Simulation summary

At the r²SCAN level, crystalline TaWN2 on top of amorphous ZrO2, with 4.5 O/nm² at the interface (remark: a learned potential made the glass; this method failed its lab check) shows a metal gate effective work function of 4.407 eV.
At the r²SCAN level, crystalline VZrN2 on top of amorphous HfO2 (remark: a learned potential made the glass; this method failed its lab check) shows a metal gate effective work function of 3.613 eV.
At the r²SCAN level, crystalline Pt3Ta on top of amorphous Al2O3, with 7 O/nm² at the interface (remark: a learned potential made the glass; this method failed its lab check) shows a metal gate effective work function of 5.985 eV.
At the r²SCAN level, Al3Cd on top of amorphous ZrO2 (remark: a learned potential made the glass; this method failed a lab check: effective work function on HfO₂) shows a metal gate effective work function of 3.611 eV.
According to r²SCAN, Bi3Mn on top of amorphous ZrO2 (remark: a learned potential made the glass; this method failed a lab check: effective work function on HfO₂) has a metal gate effective work function of 4.322 eV.
At the r²SCAN level, Ti3Nb on top of amorphous SiO2 (remark: a learned potential made the glass) shows a metal gate effective work function of 3.855 eV, a Φ_m,vac (separated metal slab) of 3.575 eV and a W_sep (unrelaxed) of 3.583 J m⁻².
At the r²SCAN level, V3Co on amorphous HfO2 (remark: a learned potential made the glass; this method failed a lab check: effective work function on HfO₂) shows a metal gate effective work function of 3.804 eV.
At the r²SCAN level, crystalline NbZrN2 on top of amorphous HfO2, with 2 O/nm² at the interface (remark: a learned potential made the glass; this method failed its lab check) shows a metal gate effective work function of 4.138 eV.
At the r²SCAN level, largely disordered RuSc on top of amorphous Al2O3, with 4.5 O/nm² at the interface (remark: a learned potential made the glass; this method failed its lab check) shows a metal gate effective work function of 3.400 eV.
At the r²SCAN level, crystalline Ti3TaN4 on amorphous HfSiO4 (remark: a learned potential made the glass; this method failed its lab check) shows a metal gate effective work function of 3.914 eV.
According to r²SCAN, largely disordered Y3Tc on top of amorphous HfO2, with 4.5 O/nm² at the interface (remark: a learned potential made the glass; this method failed its lab check) has a metal gate effective work function of 3.299 eV.
According to r²SCAN, Al3In on top of amorphous SiO2 (remark: a learned potential made the glass) has a metal gate effective work function of 4.027 eV, a Φ_m,vac (separated metal slab) of 4.072 eV and a W_sep (unrelaxed) of 0.496 J m⁻².
According to r²SCAN, crystalline ReTa on amorphous ZrO2 with 7 O/nm² between them (remark: a learned potential made the glass; this method failed its lab check) has a metal gate effective work function of 3.996 eV.
According to r²SCAN, crystalline TiC on top of amorphous HfSiO4, with 2 O/nm² at the interface (remark: a learned potential made the glass; this method failed its lab check) has a metal gate effective work function of 3.943 eV.
At the r²SCAN level, crystalline WC on top of amorphous HfSiO4, with 4.5 O/nm² at the interface (remark: a learned potential made the glass; this method failed its lab check) shows a metal gate effective work function of 5.885 eV.
At the r²SCAN level, BiSi on top of amorphous HfO2 (remark: a learned potential made the glass; this method failed a lab check: effective work function on HfO₂) shows a metal gate effective work function of 4.189 eV.
At the r²SCAN level, crystalline Zr3HfN4 on amorphous HfO2 with 7 O/nm² between them (remark: a learned potential made the glass; this method failed its lab check) shows a metal gate effective work function of 4.655 eV.
According to r²SCAN, crystalline Hf3ZrN4 on amorphous HfSiO4 (remark: a learned potential made the glass; this method failed its lab check) has a metal gate effective work function of 5.615 eV.
At the r²SCAN level, Hf3W on top of amorphous HfO2 (remark: a learned potential made the glass; this method failed a lab check: effective work function on HfO₂) shows a metal gate effective work function of 3.357 eV.
According to r²SCAN, largely disordered CrHf on amorphous ZrO2 (remark: a learned potential made the glass; this method failed its lab check) has a metal gate effective work function of 3.530 eV.
According to r²SCAN, crystalline Ti3NbN4 on top of amorphous HfO2 (remark: a learned potential made the glass; this method failed its lab check) has a metal gate effective work function of 3.779 eV.
According to r²SCAN, Co3Al on top of amorphous ZrO2 (remark: a learned potential made the glass; this method failed a lab check: effective work function on HfO₂) has a metal gate effective work function of 4.074 eV.
At the r²SCAN level, crystalline MoNbC2 on top of amorphous HfO2 (remark: a learned potential made the glass; this method failed its lab check) shows a metal gate effective work function of 4.255 eV.
At the r²SCAN level, crystalline Ti3AlC4 on top of amorphous Al2O3, with 2 O/nm² at the interface (remark: a learned potential made the glass; this method failed its lab check) shows a metal gate effective work function of 3.358 eV.